Calculated properties

| compound | symmetry | functional | 11 component of the elastic stiffness tensor in Voigt notation [GPa] | 12 component of the elastic stiffness tensor in Voigt notation [GPa] | 13 component of the elastic stiffness tensor in Voigt notation [GPa] | 22 component of the elastic stiffness tensor in Voigt notation [GPa] | 23 component of the elastic stiffness tensor in Voigt notation [GPa] | 33 component of the elastic stiffness tensor in Voigt notation [GPa] |
|---|---|---|---|---|---|---|---|---|
| CaCuZn2 | Cmcm | r2SCAN | 94.7 | 33.0 | 54.2 | 55.6 | 22.1 | 95.9 |